LAK predicts that interstitial H in a stack of monoclinic HfO2(010) between TiN(001) electrodes with 3.7 more O per nm² (2.2 Å from the electrode's outer plane at interface 1, 9.4×10¹³ per cm²) (remark: one site in one model; only its sign was checked against measurements) has a shift of the electron barrier (positive if the effective work function rises) of 0.02 eV.